When AlNb₂B₆ [P6/mmm] is calculated with r2SCAN, the states at the Fermi level per eV per atom of its element (Nb 4d) is 0.84, the states at the Fermi level per eV per atom of its element (Al 3p) is 0.033 and the states at the Fermi level per eV per atom of its element (B 2p) is 0.11.
When Pd₃Fe [I4/mmm] is calculated with r2SCAN, the net magnetic moment is 1.04 μB/atom. Experiment gives Pd3Fe (phase not stated) a saturation moment per atom of 1.09 μB (atomically ordered, extrapolated to 0 K and infinite field, magnetic induction).
We ran r²SCAN+rVV10 on Cs2HgH2Br6 [C2/m] and found that its distance to the next valence band is 0.58 eV.
We ran r2SCAN on CoSm₂Ge₂ [C2/m] and found that its elastic constant (C11) is 127 GPa, its elastic constant (C12) is 60.1 GPa, its elastic constant (C13) is 38.3 GPa, its elastic constant (C22) is 172 GPa, its elastic constant (C23) is 47.7 GPa and its elastic constant (C33) is 161 GPa.
When MgCaSrF₆ [P-31c] is calculated with r2SCAN, the energy above hull is 79 meV/atom, the cohesive energy is 5.23 eV/atom and the density is 3.24 g/cm³.
When Pt₃RhGe₂ [Pmc2₁] is calculated with r2SCAN, the unscreened plasma energy of free electrons is 3.17 eV, the least unscreened plasma energy over polarisations is 2.50 eV, the lowest plasmon is 21.39 eV, the sunlight absorbed by an opaque piece is 45 %, the daylight through a 10 nm film is 23 % and the width of hyperbolic range is 0.00 eV.
We ran r²SCAN + spin-orbit coupling on Mn₂WP₁₂ [C2/c] and found that its valence spin splitting is 0.00 meV, its valence spin splitting coefficient α is 0.00 eV Å, its conduction spin splitting is 0.00 meV and its conduction spin splitting coefficient α is 0.00 eV Å.
When Hf₄AgN₃ [R-3m] is calculated with HSE06, the computed band gap with spin-orbit coupling is 0.00 eV.
We ran r2SCAN on Mn6CoRh [P4/mmm] and found that its log moment slope with log volume is 0.87 and its hydrostatic bulk modulus is 99.5 GPa.
When PtSc6Se3S2 [C2/m] is calculated with r2SCAN, the colour CIELAB (L*) is 67, the colour CIELAB (a*) is 4, the colour CIELAB (b*) is 23 and the colour CIELAB (C*) is 23.
When RuNa₂Cl₆ [P2₁/c] is calculated with r2SCAN, the distance to the next valence band of its spin is 0.00 eV.
We ran r²SCAN shifted to the HSE06 gap on Ag4SeS [P4mm] and found that its computed onset above band gap is 1.22 eV, its onset of direct absorption at 10 per μm is 2.56 eV, its direct absorption at 589 nm is 0.00 per μm and its efficiency of an ideal solar cell 0.5 μm thick by direct absorption is 5.6 %.